crystal, space group, case, functional, remark, result
InGa₃PAs₃, Pm, uniaxially strained by -1.5% along [010], AM05, -, "E_strained − E_unstrained 1.747 meV/atom; σ (uniaxial, tension positive) -1.579 GPa"
NbW₃O₈, Cmmm, uniaxially strained by +3% along [001], PET-OMAD-S (machine-learned potential), "doubtful: the cells may differ in a second way, such as a distortion that only some of them made, so their differences needn't come from the stated change", "E_strained − E_unstrained 30.94 meV/atom; σ (uniaxial, tension positive) 9.381 GPa"
V₂CO, R3̄m, "-4.5% equibiaxial strain in (0001), other strain components zero", SevenNet-l3i5 (machine-learned potential), -, E_strained − E_unstrained 54.94 meV/atom; mean biaxial stress (tension positive) -19.54 GPa
alpha-quartz SiO₂, -, uniaxially strained by -2% along [0001], PBEsol, -, "E_strained − E_unstrained 1.737 meV/atom; σ (uniaxial, tension positive) -1.850 GPa"
SnWO₅, Pm, "uniaxial [100] strain of +2.4%, laterally clamped", SevenNet-0 (machine-learned potential), -, "E_strained − E_unstrained 5.937 meV/atom; σ (uniaxial, tension positive) 4.750 GPa"
YScAl2O6, P-3m1, -1.2% biaxial strain in the (10-10) plane, r2SCAN, -, E_strained − E_unstrained 3.342 meV/atom; mean biaxial stress (tension positive) -3.926 GPa
Rb₃CuO₂, P2₁/c, sheared by +6.75% between the [100] and [010] axes, PET-MAD-S 1.6 (machine-learned potential), -, E_strained − E_unstrained 4.034 meV/atom; shear component of the stress tensor 0.802 GPa
CoNiGeSi, P21/m, "+2% biaxial strain in the (010) plane, other dimensions held", PBEsol, doubtful, E_strained − E_unstrained 11.71 meV/atom
Zr₅Ge₃, P6₃/mcm, uniaxially strained by +1% along [0001], PBE, doubtful, E_strained − E_unstrained 1.304 meV/atom
Al2PAs, R3m, -0.75% uniaxial strain along [11-20], GFN1-xTB (tight binding), -, "E_strained − E_unstrained 0.350 meV/atom; σ (uniaxial, tension positive) -0.704 GPa"
Na₂CaNI, P4/mmm, uniaxially strained by +3% along [100], PBE+D2, -, "E_strained − E_unstrained 3.350 meV/atom; σ (uniaxial, tension positive) 1.679 GPa"
Ga2O3, R-3, +1.2% uniaxial strain along [0001], GFN1-xTB (tight binding), -, "E_strained − E_unstrained 0.699 meV/atom; σ (uniaxial, tension positive) 1.736 GPa"